[HSE12] Zr3AlO (space group Cmcm), (001) in-plane biaxial strain of +1.5%: V/N = 17 A^3/atom